Calculated properties

gaseous SiH2F(NsBu2), name: (di-sec-butylamino)fluorosilane | PBE0-D3(BJ)//ωB97X-D3(BJ) (remark: not checked against measurements) | vertical ionization potential 8.26 eV | AIE 7.79 eV
SrTiO<sub>3</sub>–CaTiO<sub>3</sub> perovskite superlattice with (001) orientation, 1 and 1 cation planes in turn, stress-free, space group Pmc21, pseudocubic axes a ≤ b, single domain at 0 K and fixed strain | r2SCAN+rVV10 with PBEsol's Born charges and ε∞ (remark: this method missed its lab check; the cell is polar, so this may be a frozen ferroelectric's response; omits the quantum motion that keeps real SrTiO3 non-polar) | out-of-plane dielectric constant between fields of ±1 MV/cm 187 | field-induced out-of-plane polarization at 1 MV/cm 16.47 μC/cm² | W<sub>st</sub> (1 MV/cm, E ⊥ layers) 6.24 J/cm³
elementary step Ru(CH<sub>3</sub>C(CH)C(CH<sub>2</sub>)CH<sub>3</sub>)(CO)<sub>3</sub>* → Ru(CO)<sub>3</sub>* + CH<sub>3</sub>C(CH)C(CH<sub>2</sub>)CH<sub>3</sub>* over the Ru(10-11) slab | harmonic transition-state theory on RPBE//rev-vdW-DF2 (remark: a ligand is bound by another atom than usual) | log10(k<sub>rev</sub>/s⁻¹) at 300 °C, per site at unit coverages 8.6
Ge-doped wurtzite AlN with Ge on 12.5% of cation sites and charge-compensating vacancies on 4.17% of cation sites, stress-free, one quasi-random Al40Ge6N48 cell | r2SCAN+rVV10 | mean Bader net atomic charge on aluminum 2.50 e | mean Bader net atomic charge on germanium 2.08 e | mean Bader net atomic charge on nitrogen -2.35 e
Ru at an Ti site in a-Ti<sub>47</sub>N<sub>33</sub>O<sub>20</sub>, mean over sites | r2SCAN (remark: not checked against measurements; a learned potential made the glass) | ΔE<sub>sub</sub>, reference: bulk Ru, bulk Ti 3.16 eV
gas-phase reaction Sc(tBu)3 → ScH(tBu)2 + Me2C=CH2 | transition-state theory on ωB97M-V//PBE0-D3(BJ) (remark: not checked against measurements; the saddle lies below the separated products) | log10 k∞ (s⁻¹) at 200 °C 5.3 | log10 k∞ (s⁻¹) at 300 °C 6.7 | log10 k∞ (s⁻¹) at 400 °C 7.7
Si–N bond cleavage by OH⁻ at Si(NH<sub>2</sub>)<sub>2</sub>-NH in the Si(NH<sub>2</sub>)<sub>2</sub>NH(SiH<sub>2</sub>NH) ring (silicon nitride cluster model) in aqueous solution, 3 further explicit waters, etchant at 1 mol/L, associative path | PBE0-D3(BJ)/SMD//B3LYP-D4 (remark: this method missed its lab check; ωB97M-V's Si-N barriers are far below those from measured etch rates) | Gibbs energy of activation at 25 °C taken as the largest increase from the reactants or any preceding minimum 57.2 kJ/mol | log10 of the pseudo-first-order Eyring rate constant per bond in s⁻¹ at 25 °C and 1 mol/L etchant 2.8
ZnMe2 adsorbed on hydroxylated monoclinic HfO2(-111), with 2.3 terminal OH and 2.3 bridging OH per nm², coverage 0.76 per nm², intact | r2SCAN+rVV10 | slab deformation energy 0.31 eV | adsorbate preparation energy 0.61 eV | adsorbate-surface interaction energy relative to the deformed fragments -2.11 eV | nonlocal dispersion contribution to the adsorption energy -0.43 eV
amorphous In-Ga-O with In:Ga = 3:1, O atom (bonded to 3 In and 1 Ga; 3.08 Å from the defect) at interstitial H (charge +1; as a hydroxyl; nearest metals In at 2.6 Å, In at 2.7 Å, In at 2.8 Å, In at 2.9 Å and In at 3.0 Å) | r2SCAN (remark: such values missed their lab check; a learned potential made the glass; includes a lasting rearrangement of the glass) | nuclear quadrupole coupling constant C_Q of ¹⁷O -1.29 MHz | EFG tensor asymmetry 0.82
dissociative electron attachment to gas-phase ReO<sub>3</sub>F yielding F⁻ and ReO<sub>3</sub> | ωB97M-V//ωB97X-D3(BJ) (remark: not checked against measurements) | thermochemical threshold E<sub>th</sub>(0 K) 2.01 eV
amorphous Ta<sub>2</sub>O<sub>5</sub> with 4.7×10¹⁴ OH/cm², reaction [C4H9O3P]H* + MoCl5 → [C4H9O3P]MoCl4* + HCl at a full inhibitor layer of butylphosphonic acid (bound by BuPO3H2 + OH* → PC4H10O3* + H2O; 4.7 per nm²), 1.27 nm² cell | HSE06-D3(BJ)//r2SCAN+rVV10 (remark: not checked against measurements; an unconfirmed saddle; one patch of a glass that a learned potential made; the slab has a lower form) | transition-state energy relative to the separated reactants 1.88 eV | activation barrier relative to the adsorbed state 2.59 eV
Ni<sub>2</sub>La<sub>3</sub>B<sub>2</sub>N<sub>3</sub> in I4/mmm, r2SCAN structure | HSE06 | average Fermi velocity 6.60 ×10⁵ m/s
cell of 16 MgO formula units in the NaCl structure with 8 Sr substituting for Mg, one quasi-random cell, stress-free, space group P1, pseudocubic axes a ≤ b ≤ c, single domain at 0 K and fixed strain | PBEsol (remark: not checked against measurements; r2SCAN+rVV10 misses the rise in permittivity seen in real (Be,Mg)O films) | b-axis relative permittivity between −1 and +1 MV/cm 15.9 | electric-field-induced polarisation at 1 MV/cm along the stiffer of +b and −b 1.30 μC/cm² | stored energy density U under an electric field of 1 MV/cm in the less polarizable sense along b 0.65 J/cm³ | electric-field-induced polarisation under 1 MV/cm in the more polarisable sense of the b axis 1.34 μC/cm² | W<sub>st</sub> (1 MV/cm, E ∥ b, softer sense) 0.67 J/cm³
the reactant complex of the gas-phase protolysis Ni(tmeda)Cl2 + CH3OH → Ni(tmeda)(CH3O)Cl + HCl, triplet; tmeda: tetramethylethylenediamine | ωB97X-D3(BJ) | separation of the hydrogen and chlorine atoms between which the reaction forms a bond 2.25 Å | H–Cl Mayer BO (bond made in the reaction) 0.10
Si in Fd-3m, in tension along [100], other stresses relaxed | r2SCAN | volume change at 1% tensile strain 0.5 % | volume change at 2.5% tensile strain 1.2 % | volume change at 5% tensile strain 2.5 % | volume change at 7.5% tensile strain 3.9 % | volume change at 10% tensile strain 5.4 % | volume change at 12.5% tensile strain 7.0 %
the fourth intermediate in the aqueous cleavage of the Si-N bond of Si(SiH3)(NH2)2-NHSiH3 (a cluster model of silicon-rich nitride) by water (helped by H3PO4), 3 further explicit waters, etchant at 1 mol/L, associative path; at this point: adduct | B3LYP-D4/C-PCM | length of the Si–N bond to the leaving group 2.003 Å | Si-O bond length (entering group) 1.671 Å | angle between the newly formed bond and the leaving-group bond 85 °
α-quartz SiO2(0001) with 9.7 geminal silanols per nm², etch step (*O)SiF3 + PF5(g) → *OPF4 + SiF4(g) (PF5 breaking the last Si-O back bond; once the site has reacted with 1 HF), 1.44 nm² cell | rev-vdW-DF2//r2SCAN+rVV10 (remark: r2SCAN+rVV10 missed its lab check on barriers; includes a rearrangement after desorption; the saddle covers only part of the step) | maximum energy increase from any state to any later state along the reaction path, counting desorption 3.09 eV
interstitial H near the interfaces of Hf<sub>0.5</sub>Zr<sub>0.5</sub>O<sub>2</sub> over SiO<sub>2</sub> on Si(001), 4.8 Å into the amorphous Hf0.5Zr0.5O2 from interface 2, the first interface of SiO2 with Hf0.5Zr0.5O2, bonded to 1 O at charge +1, bonded to 1 Hf + 2 Zr at charge -1 | HSE06 (remark: one site in one model; one charge is only metastable; the H stays a proton, with its electrons on the stack's own atoms; this method missed its lab check) | thermodynamic transition level ε(+1/0) relative to the Si valence band maximum 1.25 eV | (+1/0) charge transition level below the CBM of Si -0.12 eV | (+1/0) charge transition level above the a-SiO<sub>2</sub> VBM 4.75 eV | E<sub>c</sub> − E(+1/0), amorphous SiO<sub>2</sub> 2.72 eV | (+1/0) charge transition level above the a-Hf<sub>0.5</sub>Zr<sub>0.5</sub>O<sub>2</sub> VBM 4.45 eV | E<sub>c</sub> − E(+1/0), amorphous Hf<sub>0.5</sub>Zr<sub>0.5</sub>O<sub>2</sub> 0.86 eV
InGaZnO<sub>4</sub> (amorphous, quench rate = 270 K/ps), O atom (bonded to 3 In and 1 Zn; 3.57 Å from the defect) at interstitial H (charge -1; as a hydroxyl; nearest metals Zn at 2.5 Å, In at 2.7 Å, Ga at 2.9 Å, In at 3.0 Å and In at 3.0 Å) | r2SCAN (remark: not checked against measurements; a learned potential made the glass; it may ionize in a larger cell; metals trap two of the electrons, and in HSE06 such forms are almost never as stable as charge +1; without the cell's charged background, about 0.2 eV higher per unit of positive charge; with the core hole its sign may differ) | O 1s BE shift (initial state only) vs. mean O BE of the defect-free film -0.36 eV | O 1s BE shift (initial state only, same atom, defective minus pristine) -0.52 eV
a free-standing (110) film of 8 cation layers cut from zinc blende (F-43m) ZnO, indexed on a 4.5 × 4.5 × 4.5 Å cell, bare | r2SCAN+rVV10 (remark: not checked against measurements) | average bond length in cation layer 1 from the surface (averaged over both surfaces) 1.877 Å | average bond length in cation layer 2 from the surface (averaged over both surfaces) 1.968 Å | average bond length in cation layer 3 from the surface (averaged over both surfaces) 1.972 Å | average bond length in cation layer 4 from the surface (averaged over both surfaces) 1.969 Å
surface reaction AlF(ads) + H(ads) → Al(ads) + HF(ads) on Mo(321) | harmonic transition-state theory on rev-vdW-DF2 (remark: this method missed its lab check on barriers) | log10 k<sub>fwd</sub> (s⁻¹ per site, unit coverages) at 200 °C -10.9 | log10 k<sub>fwd</sub> (s⁻¹ per site, unit coverages) at 300 °C -6.7 | log10 k<sub>fwd</sub> (s⁻¹ per site, unit coverages) at 400 °C -3.7 | log10(k<sub>rev</sub>/s⁻¹) at 300 °C, per site at unit coverages 10.5
surface reaction CH<sub>2</sub>CH* + O* ⟶ C<sub>2</sub>H<sub>2</sub>* + OH* on the Co(0001) slab | harmonic transition-state theory on r2SCAN+rVV10//rev-vdW-DF2 (remark: the same calculation in rev-vdW-DF2 missed its lab check on barriers) | log10 k<sub>fwd</sub> (s⁻¹ per site, unit coverages) at 200 °C 5.8 | log10 k<sub>fwd</sub> (s⁻¹ per site, unit coverages) at 300 °C 7.1 | log10 k<sub>fwd</sub> (s⁻¹ per site, unit coverages) at 400 °C 8.0 | log10(k<sub>rev</sub>/s⁻¹) at 300 °C, per site at unit coverages -0.1
heavily tungsten-doped β-Ga<sub>2</sub>O<sub>3</sub> (C2/m) with dopants occupying 4.17% of the gallium sites (1.6×10²¹ atoms/cm³), periodic array of neutral dopants, site beside 6 O, at the undoped r2SCAN lattice, site symmetry m, no spin-orbit coupling | r2SCAN (remark: not checked against measurements; one dopant per cell can't show mixed charge states; dopant states pin the Fermi level, so the carrier count is an estimate) | free electrons per dopant 0.12
Cu3Sn in P63/mmc, (0001) top surface, current along [11-20], single crystal with fully diffuse surfaces | r2SCAN + a Boltzmann size-effect model (remark: not checked against measurements; its bulk resistivity comes from a calculation that missed its lab check) | electrical resistivity as a 5 nm thin film at 295 K 14.0 micro-ohm cm | electrical resistivity as a 10 nm thin film at 295 K 11.2 micro-ohm cm | electrical resistivity as a 20 nm thin film at 295 K 9.49 micro-ohm cm
Y-doped polar orthorhombic HfO<sub>2</sub> (Pca2₁) with Y on 6.25% of cation sites and charge-compensating vacancies on 1.56% of O sites, stress-free, one quasi-random Hf30Y2O63 cell, single domain, axis 1 the long one and 3 along the polarization as counted from fluorite | r2SCAN (remark: not checked against measurements) | e<sub>33</sub> -1.21 C/m² | e<sub>31</sub> -1.60 C/m² | e<sub>32</sub> -1.39 C/m² | e<sub>15</sub> -0.26 C/m² | e<sub>24</sub> 0.59 C/m²
Ru + Au system (two neutral atoms in free space), lowest electronic state found, relative to the separate atoms | scalar-relativistic PBE0 (remark: not checked against measurements) | pair potential V(r) at r = 1.5 Å 26.55 eV | pair potential V(r) at r = 1.6 Å 16.60 eV | pair potential V(r) at r = 1.8 Å 5.788 eV | pair potential V(r) at r = 2 Å 0.793 eV | pair potential V(r) at r = 2.2 Å -1.288 eV | pair potential V(r) at r = 2.4 Å -1.974 eV
initially bare monoclinic ZrO2(-111), after replacing 3.0 O per nm² by 2 F each, removal of one surface atom as ZrF4(g), 1.33 nm² cell | HSE06//r2SCAN+rVV10 (remark: not checked against measurements; an upper bound) | E<sub>rem</sub>, lowest value among the sites found, any ligands sourced from the surface 5.03 eV
a-InGaZnO (In:Ga:Zn = 1:2:1), Ga atom (bonded to 4 O at 1.84 to 1.91 Å), defect-free, quenched sample 2 | r2SCAN with semicore states (remark: such values missed their lab check; a learned potential made the glass) | C_Q(⁷¹Ga) -15.0 MHz
near-interfacial V_O in an amorphous SiO<sub>2</sub>/InGaZnO<sub>4</sub> bilayer, both layers amorphous, 0.8 Å into the amorphous InGaZnO4 from interface 1, total charge 0, reaction: among the atoms of the O vacancy + H2, a step that breaks Ga-H, In-O, In-O, In-Si and O-H and forms Ga-H, In-O, In-O and Si-H | r2SCAN+rVV10 (remark: one path at one site in one model; a more direct path may be much lower; not checked against measurements) | transition-state energy relative to the isolated neutral site and gas-phase H<sub>2</sub> 0.79 eV
Al<sub>2</sub>Cu in I4/mcm, vanadium substitutional on Cu | RPBE (remark: not checked against measurements; it's magnetic in only some functionals) | defect formation energy relative to the lowest-energy V site at the Cu-rich limit where a native defect becomes spontaneous 0.89 eV | defect formation energy relative to the lowest-energy V site at the Al-rich limit where a native defect becomes spontaneous 0.00 eV | E<sub>f</sub> − E<sub>f</sub>,min for V sites at mid-range chemical potentials 0.33 eV
free-standing (0001) film of 12 cation layers cut from layered hexagonal (P63/mmc) AlN, indexed on a 3.3 × 3.3 × 4.1 Å cell, bare | HSE06 on r2SCAN+rVV10 geometries (remark: this method missed its lab check; the k-mesh can miss a band edge) | mean bulk-based ionization potential (IP) of the top and bottom surfaces 5.47 eV
beta-Si3N4 in P63/m, P on Si's site next to a vacancy of N, charge 0, on the N site with 3 Si at 1.73 to 1.74 Å, atom: P with 3 N at 1.71 to 1.72 Å, part of the defect | r2SCAN (remark: the vacancy's electrons may be shared out unevenly) | net Bader charge on P in the ground state 2.09 e